First-principles data

| Crystal | Space group | Case | Functional | Remark | Theoretical band gap [eV] |
|---|---|---|---|---|---|
| Sn<sub>2</sub>ZnMgSb<sub>4</sub> | I-4 | superlattice with a 1 + 1 repeat | evGW@r2SCAN | - | 0.7 |
| In<sub>2</sub>CuNi<sub>5</sub> | R-3m | - | r2SCAN-L | - | 0.0 |
| TiMoCN | P-3m1 | - | PBEsol+DMFT | - | 0.0 |
| FeZr<sub>3</sub>Hf<sub>3</sub>Se<sub>2</sub> | P-62m | superlattice with a 1 + 1 repeat | r2SCAN+rVV10 | - | 0.0 |
| In<sub>3</sub>AgAs<sub>2</sub>Se<sub>2</sub> | P-4m2 | - | SOGGA | - | 0.0 |
| PdB | Pnma | - | r2SCAN | doubtful: it relaxed to a cell whose proportions differ from the given one's by over 8% | 0.0 |
| Tb2CuInC | P4/mmm | - | HSE12s | - | 0.0 |
| CdMgTeSe | P4/mmm | superlattice with a 1 + 1 repeat | SCAN | - | 0.0 |
| PdPbSe | Pca21 | - | r2SCAN | - | 0.0 |
| Sr<sub>2</sub>CaNBi | P4/mmm | - | TASK | - | 1.2 |
| Y6PdPtZn4 | Pmmm | 1 + 1 superlattice | r2SCAN | - | 0.0 |
| Zn<sub>2</sub>Si | Fm-3m | - | MN12-SX | - | 0.0 |